DFT results

crystal	space group	system	method	result
ordered W0.5Mo0.5PAs	Cm, No. 8	-	PET-OMat-S (machine-learned potential)	bulk modulus 156 GPa
F6MoPb	P312, No. 149	+3% strain along [0001], no Poisson relaxation	CHGNet 0.3.0 (machine-learned potential)	energy relative to the unstrained cell 2.260 meV/atom; uniaxial stress, positive in tension 1.185 GPa
ordered KTe0.75Se0.25	Pm, No. 6	-	TASK	calculated band gap 1.6 eV
B2Co2LaO3Y2	I4/mmm, No. 139	-	SOGGA	density of states within about 0.2 eV of the Fermi level 0.359 states/eV per atom